According to r2SCAN, the point defect Mgᵢ in Al2 Pd5 Si1 in #55 has a net spin moment change of the simulation cell after inserting one magnesium atom of 0.00 μB.
At the r2SCAN level, interstitial Mg in GaZr4N3 in P63/mmc shows a net spin moment change of the simulation cell after inserting one magnesium atom of 0.00 μB.
At the r2SCAN level, the point defect Mgᵢ in B2 V3 in #127 shows a net spin moment change of the simulation cell after inserting one magnesium atom of 0.00 μB.
According to r2SCAN, the point defect Mgᵢ in C3 N6 Sc2 in #167 has a net spin moment change of the simulation cell after inserting one magnesium atom of 2 μB.
At the r2SCAN level, the point defect Mgᵢ in Co3 Fe2 in #139 shows a net spin moment change of the simulation cell after inserting one magnesium atom of -0.52 μB.
According to r²SCAN+U, the point defect Mgᵢ in Fe4 Ge8 Ho1 O28 Y3 in #1 (remark: 4f moments left out) has a net spin moment change of the simulation cell after inserting one magnesium atom of 2 μB.